Task: estimate the DFT-HSE06 result for rhombohedral Rh(NO2)3 (No. 148).
Answer: theoretical minimum vertical gap between the valence and conduction bands 3.58 eV